Simulation summary

cubic NH$_3$; r2SCAN; cell volume per atom: 8 Å^3/atom